Simulation summary

the (110) HfWO₄ surface (I4₁md) (thickness t = 4.8 Å) was studied in r2SCAN+D3(BJ)-ATM, where its ionization energy equals 4.5 eV.

A nanosheet of In₂Ga₂Se₅Te (Cm) (thickness 1 layer) was studied in r2SCAN+D3(BJ) (remark: doubtful), where its ionization energy equals 5.9 eV.

The Sb_{Ca} defect in a sheet of CaFAt (1 of 8 replaced) was studied in DFT-r2SCAN (remark: doubtful), where its ionization energy equals 4.9 eV.

The (100) surface of In5P2As3 (C2) (9.5 Å film) was studied in HISS, where its ionization energy equals 5.0 eV.

A (010) film of KCNS (about 13 Å thick) was studied in MS2, where its ionization energy equals 6.1 eV.

Within DFT (LDA), a nanosheet of TeO₃ (C2/m) (3-layer stack) is found to have an ionization energy of 9.4 eV.

the (100) Be₂SnSiP₄ surface (I-4) (thickness t = 13.1 Å) was studied in DFT-HSE06, where its ionization energy equals 5.2 eV.

A nanosheet of Pt₃TeS₂Se₃ was studied in WC (remark: doubtful), where its ionization energy equals 5.4 eV.